First-principles data

formula; space group; system; method; remark; lowest eigenvalue of the elastic dipole tensor in charge state 0 (positive for lattice expansion) [eV]; second-largest principal component of the elastic dipole tensor for charge state 0 (positive if the defect expands the lattice) [eV]; elastic dipole tensor, max. principal value (q = 0, > 0 for expansion) [eV]
α-quartz SiO2; P3221; interstitial Cr, in the lowest form on its migration path; HSE06 hybrid DFT; "a rival form or path lies close; the supercell may bias an open shell's anisotropy; not checked against measurements"; -1.8; 0.8; 17.8